First-principles data

Formula  Symmetry  System  Theory  Remark  Result
gold  #225  interstitial O atom at an intrinsic stacking fault (ISF) on (111), relative to the most stable bulk site  RPBE on rescaled r2SCAN geometries (VASP)  not checked against measurements  E_seg (3.0 Å from the fault midplane, coordinated by 4 Au) -0.015 eV
elemental ruthenium  #194  Co solute atom at the (0001) surface, one Co atom for each 8.1 Å of step, square-microfaceted close-packed A step, on a non-reconstructed (011̄9) vicinal face whose terraces average 10.5 Å across and are bounded alternately by A and B steps, measured from Co embedded mid-terrace in place of an outermost-layer Ru atom  RPBE on rescaled PBEsol geometries  not checked against measurements  site energy for substitution of a step-edge Ru atom -0.22 eV; E_site (solute replacing top-layer Ru at the step foot) 0.12 eV; site energy as a step-attached adatom (extra Ru atom referenced to the bulk) -0.08 eV; energy of the terrace adatom site, with the extra Ru atom at its bulk chemical potential 0.82 eV